1. Cd8Si8Sb15Te (C2, no. 5): PBEsol enthalpy of formation 0.1 eV atom⁻¹
2. Th2Ru (C2/m, no. 12): r2SCAN atomic volume 26 Å^3/atom